Computed values

| crystal | symmetry | theory | modulus of rigidity (G) [GPa] | Young's modulus [GPa] | transverse contraction ratio | ρ_calc [g/cm³] | B [GPa] | universal elastic anisotropy index | experimental value |
|---|---|---|---|---|---|---|---|---|---|
| monoclinic Sc5O6 | C2/m | DFT-r2SCAN | 106 | 262 | 0.24 | 4.19 | 166 | 0.20 | - |
| rock-salt LaP | Fm-3m | r2SCAN+rVV10 | 48.7 | 121 | 0.24 | 5.09 | 78.3 | 0.63 | density 5.22 g/cm³, bulk modulus 67 GPa |
| monoclinic Ir3S4 | C2/m | DFT-r2SCAN | 96.8 | 247 | 0.28 | 10.4 | 185 | 0.21 | - |
| tetragonal PtGaO4 | I41md | DFT-r2SCAN | 91.5 | 243 | 0.33 | 8.74 | 231 | 2.5 | - |
| rhombohedral La3SnO6 | R-3 | DFT-r2SCAN | 38.1 | 103 | 0.35 | 5.99 | 116 | 0.30 | - |
| layered LiRhO2 | - | DFT-r2SCAN | 57.3 | 151 | 0.31 | 6.27 | 129 | 0.84 | - |
| hexagonal V2CrB6 | P6/mmm | DFT-r2SCAN | 237 | 552 | 0.16 | 5.20 | 268 | 0.17 | - |
| tetragonal ordered Au3In0.5Ga0.5 | P4/mmm | DFT-r2SCAN | 8.3 | 24.4 | 0.47 | 15.9 | 130 | 1.2 | - |
| Mg2Sn3O8 | C2/m | DFT-r2SCAN | 55.2 | 145 | 0.31 | 5.47 | 123 | 2.1 | - |
| hexagonal Ti10Sn3Sb3 | P-62m | DFT-r2SCAN | 42.6 | 114 | 0.33 | 6.59 | 114 | 0.92 | - |
| tetragonal Sr2ScZn3Sn4 | P-4m2 | DFT-r2SCAN | 25.9 | 66.7 | 0.29 | 5.79 | 51.7 | 0.31 | - |
| orthorhombic TiO(IO3)2 | Cmc21 | r2SCAN+rVV10 | 42.1 | 93.8 | 0.12 | 4.66 | 38.6 | 0.46 | - |
| orthorhombic K2NaAlP2 | Ibam | r2SCAN+rVV10 | 18.8 | 46.5 | 0.24 | 2.13 | 29.5 | 0.59 | K2NaAlP2 (phase not stated): density 2.1 g/cm³ (orthorhombic, X-ray density) |
| orthorhombic ordered CuGe0.5Si0.5Te2 | Fmm2 | r2SCAN+rVV10 | 17.8 | 47.1 | 0.32 | 5.66 | 39.8 | 1.1 | - |
| monoclinic Ni3Sb2Se2 | C2/m | DFT-r2SCAN | 43.3 | 112 | 0.30 | 7.66 | 92.0 | 0.20 | - |
| trigonal BiGeSbO6 | P-31c | DFT-r2SCAN | 74.8 | 194 | 0.30 | 7.23 | 153 | 0.69 | - |
| NbVF6 | P-1 | r2SCAN+U | 17.3 | 37.7 | 0.09 | 3.70 | 10.1 | 11 | - |
| tetragonal CuMg7O8 | P4/mmm | DFT-r2SCAN | 123 | 297 | 0.21 | 4.04 | 171 | 0.19 | - |
| tetragonal Sr3BN3 | P4/mmm | DFT-r2SCAN | 21.0 | 57.5 | 0.37 | 4.27 | 72.3 | 10 | - |
| tetragonal Nb5Mo4Zn | P4/mmm | DFT-r2SCAN | 74.7 | 200 | 0.34 | 9.16 | 208 | 0.30 | - |
| Pd3Pt2 | I4/mmm | DFT-r2SCAN | 64.4 | 176 | 0.36 | 15.6 | 215 | 0.80 | - |
| La3Ni6Zn5 | Immm | DFT-r2SCAN | 25.4 | 69.7 | 0.37 | 7.71 | 89.7 | 4.2 | - |
| monoclinic ScZrFeSi2 | C2/m | DFT-r2SCAN | 89.1 | 217 | 0.22 | 5.06 | 127 | 0.12 | - |
| tetragonal Pd8Sn | I4/mmm | DFT-r2SCAN | 42.9 | 119 | 0.39 | 11.7 | 178 | 2.3 | - |